Simulation summary

| compound | case | theory | remark | energy of adsorption, negative when adsorption is favorable [eV] |
|---|---|---|---|---|
| SiH2(NEt2)2 adsorbed on α-quartz SiO2(0001) with 9.7 geminal silanols per nm² | intact molecule, surface coverage 0.70 nm^-2 | ωB97M-V//r2SCAN+rVV10 | the same calculation in r2SCAN+rVV10 missed its lab check | -0.76 |